adsorbed SiH$_{3}$SiH$_{2}$SiH$_{2}$ on the silicon-terminated (111) surface of C54-phase TiSi$_{2}$ already bearing 8.8 bromine adatoms per square nanometer, supercell area of 1.36 nm²; rev-vdW-DF2 (remark: the surface itself rearranges; the layer rearranges into a higher form than its reference, and a lower one may exist; the layer has a lower arrangement that the search missed; the search may have missed a lower arrangement of the layer; may include a further rebuilding of the surface; the layer is metastable); nearest-neighbour distance from adsorbate Si to surface Si 2.38 Å; maximum Si–H bond distance in the adsorbate 1.50 Å; maximum Si–Si bond distance in the adsorbate 2.36 Å
SiH2I adsorbed on Si-terminated tetragonal MoSi2(112) precovered with 12.1 O per nm², 1.24 nm² cell; rev-vdW-DF2 (remark: the surface itself rearranges; the layer has a lower arrangement that the search missed; may include a further rebuilding of the surface); nearest-neighbour distance from adsorbate Si to surface Si 2.40 Å; shortest interfacial I–Si bond, adsorbate I to surface Si 2.84 Å; d(Si–H) in the adsorbate 1.49 Å; d(Si–I) in the adsorbate 2.55 Å
cyclo[CH(SiH)CHCHCHCH] adsorbed on Ni/Si-terminated NiSi(010) (axes b < a < c); rev-vdW-DF2; nearest-neighbour distance from adsorbate Si to surface Si 2.33 Å; shortest interfacial Si–Ni bond, adsorbate Si to surface Ni 2.36 Å; shortest interfacial C–Si bond, adsorbate C to surface Si 1.93 Å; shortest interfacial C–Ni bond, adsorbate C to surface Ni 2.15 Å; d(Si–H) in the adsorbate 1.50 Å; d(Si–C) in the adsorbate 1.96 Å
SiHCl adsorbed on Si-terminated Mo3Si(110); rev-vdW-DF2 (remark: some starts fell apart, so it may be short-lived); nearest-neighbour distance from adsorbate Si to surface Si 2.41 Å; shortest interfacial Si–Mo bond, adsorbate Si to surface Mo 2.44 Å; shortest interfacial H–Mo bond, adsorbate H to surface Mo 1.83 Å; d(Si–H) in the adsorbate 1.71 Å; d(Si–Cl) in the adsorbate 2.07 Å
SiH2(NEt2)2 adsorbed on bare Si(100), with buckled dimers (p(2×2)), adsorbed without dissociation, 0.42/nm²; r²SCAN+rVV10 (remark: partly dissociated, with a bond stretched by over 18%; at best metastable, as a reacted form is lower in r2SCAN+rVV10); nearest adsorbate Si–surface Si bond distance 2.38 Å; closest bonding distance of adsorbate N to surface Si 1.88 Å; largest-magnitude change in Si-N bond length on adsorption (signed) 0.434 Å; largest-magnitude change in C-N bond length on adsorption (signed) 0.041 Å; largest-magnitude change in Si-H bond length on adsorption (signed) -0.010 Å
SiCl2CH3 adsorbed on Si-terminated ZrSi2(021) (axes c < a < b); rev-vdW-DF2; nearest-neighbour distance from adsorbate Si to surface Si 2.32 Å; shortest interfacial Cl–Zr bond, adsorbate Cl to surface Zr 2.95 Å; d(C–H) in the adsorbate 1.10 Å; d(C–Si) in the adsorbate 1.86 Å; maximum Si–Cl bond distance in the adsorbate 2.14 Å
SiHF$_{2}$ on tetragonal WSi$_{2}$(112) with Si termination; rev-vdW-DF2; nearest-neighbour distance from adsorbate Si to surface Si 2.35 Å; d(F–Si) in the adsorbate 1.61 Å; d(Si–H) in the adsorbate 1.49 Å
Si-terminated PtSi(011) slab (axes b < a < c) carrying adsorbed SiF$_{2}$CH$_{3}$; rev-vdW-DF2; nearest-neighbour distance from adsorbate Si to surface Si 2.35 Å; d(C–H) in the adsorbate 1.10 Å; d(C–Si) in the adsorbate 1.85 Å; d(Si–F) in the adsorbate 1.61 Å
SiH$_{2}$CH$_{3}$/CoSi$_{2}$(110) with mixed Co/Si termination; rev-vdW-DF2; nearest-neighbour distance from adsorbate Si to surface Si 2.35 Å; shortest interfacial Si–Co bond, adsorbate Si to surface Co 2.36 Å; shortest interfacial H–Co bond, adsorbate H to surface Co 1.61 Å; d(C–H) in the adsorbate 1.10 Å; d(C–Si) in the adsorbate 1.88 Å; maximum Si–H bond distance in the adsorbate 1.68 Å
SiCH3 adsorbed on Si-terminated NbSi2(10-12); rev-vdW-DF2; nearest-neighbour distance from adsorbate Si to surface Si 2.42 Å; shortest interfacial Si–Nb bond, adsorbate Si to surface Nb 2.70 Å; d(C–H) in the adsorbate 1.10 Å; d(C–Si) in the adsorbate 1.89 Å
SiBrCH$_{3}$/TaSi$_{2}$(10-12) (Si-terminated); rev-vdW-DF2; nearest-neighbour distance from adsorbate Si to surface Si 2.37 Å; shortest interfacial Si–Ta bond, adsorbate Si to surface Ta 2.60 Å; d(C–H) in the adsorbate 1.10 Å; d(C–Si) in the adsorbate 1.88 Å; d(Si–Br) in the adsorbate 2.28 Å